Calculations on orthorhombic Ca<sub>2</sub>SnTe<sub>3</sub> (Immm) with r2SCAN+SOC (remark: The undoped crystal's own electrons and holes change the coefficient by 10 μV/K or more up to 10¹⁸ per cm³ at 900 K, and the second set's often at heavier doping and lower temperature too. Those values hang on the gap, and on giving electrons and holes the same relaxation time. r2SCAN usually makes a gap too narrow. HSE06 gives these bands a gap of 1.51 eV) yield an undoped electrical conductivity over relaxation time along the a axis at 600 K of 9.7e-06 ×10¹⁸ per Ω m s, an undoped electrical conductivity over relaxation time along the a axis at 900 K of 0.00092 ×10¹⁸ per Ω m s, a relaxation-time-normalized electrical conductivity of the undoped crystal parallel to the b axis at 600 K of 0.00044 ×10¹⁸ per Ω m s, a relaxation-time-normalized electrical conductivity of the undoped crystal parallel to the b axis at 900 K of 0.047 ×10¹⁸ per Ω m s, a conductivity-to-relaxation-time ratio (undoped, c direction, 600 K) of 7.7e-06 ×10¹⁸ per Ω m s and a conductivity-to-relaxation-time ratio (undoped, c direction, 900 K) of 0.00072 ×10¹⁸ per Ω m s.